DFT-r2SCAN predicts that an O atom (bonded to 3 Ga at 1.85 to 1.91 Å) in amorphous InGaZnO4 of low density (5.24 g/cm³) (defect-free, quenched sample 1) (remark: such values missed their lab check; a learned potential made the glass) has a C_Q (e²qQ/h) of ¹⁷O of 4.99 MHz and a ηQ of 0.65.